Computed values

We ran r2SCAN meta-GGA on the (11-20) surface of TiNbRu4Al2 (R-3m) (4.3 Å film) (remark: doubtful: it includes the strain energy of another functional's geometry) and found that its surface energy is 2.60 J/m2.
When the (110) facet of FePtNi2 (Pmmm, orthorhombic) (4.1 Å thin film) is calculated with vdW-DF-cx (remark: doubtful: it includes the strain energy of another functional's geometry), the surface energy is 2.46 J/m2.
We ran r2SCAN+D4 on the (010) facet of In2GaSb2As (Cm, monoclinic) (6.7 Å thin film) (remark: doubtful: it includes the strain energy of another functional's geometry) and found that its surface energy is 0.61 J/m2.
We ran rigid-ion Morse (force field) on the (11-20) surface of MgZn3O4 (R-3m) (7.6 Å film) and found that its surface energy is 1.96 J/m2.
We ran GGA-PBE on the (110) facet of ZrSiO4 (F-43m, cubic) (11.7 Å thin film) (remark: doubtful: it includes the strain energy of another functional's geometry) and found that its surface energy is 1.39 J/m2.
We ran MACE-MPA-0 (machine-learned potential) on the (100) facet of RuNiSi2 (P2_1, monoclinic) (9.1 Å thin film) and found that its surface energy is 2.10 J/m2.
When the (101) facet of CuO (P4_2/mmc, tetragonal) (10.1 Å thin film) is calculated with rev-vdW-DF2 (remark: doubtful: it includes the strain energy of another functional's geometry), the surface energy is 0.84 J/m2.
We ran GGA-PBEsol on the (100) surface of TaNbP2 (Imm2) (8.3 Å film) and found that its surface energy is 3.05 J/m2.